a (001) superlattice of rutile TiO2 and SnO2 (7 and 1 cation planes in turn, stress-free) was studied in LDA (remark: not checked against measurements), where its ΔE relative to 0.875 TiO2 (rutile) + 0.125 SnO2 (rutile) equals 39.7 meV per formula unit.